DFT results

Q: What does HSE06 give for monoclinic InGaO3 (remark: or more)?
A: The least vertical distance from the electrons' band to the next, near its edge, in HSE06 is 3 eV.

Task: estimate the HSE06 result for the yttrium silver oxide YAgO2 [R-3m] (remark: or more).
Answer: least vertical distance from the electrons' band to the next, near its edge, in HSE06 3 eV